NH3* → NH2* + H* on Ru(0001) precovered with 2.0 CH2CHCHCH2/nm² (1.02 nm² surface supercell) was studied in optB88-vdW//rev-vdW-DF2 (remark: the same calculation in rev-vdW-DF2 missed its lab check on clean surfaces' barriers; any barrier to entering the layer is left out), where its energy of the transition state relative to the gas-phase reactant equals 0.33 eV. Within RPBE//rev-vdW-DF2, *MoO2Br2 → *MoOBr2 + *O on Mo(110) predosed with bromine to 5.3 atoms nm⁻² (1.12 nm² surface supercell) (remark: the saddle has no imaginary mode on a rigid slab; the layer rearranges into a higher form than its reference, and a lower one may exist; the top lies below the separated reactants or products) is found to have an energy of the transition state relative to the gas-phase reactant of -1.00 eV and an energy of the transition state less that on the clean surface, both relative to the gas of 1.97 eV.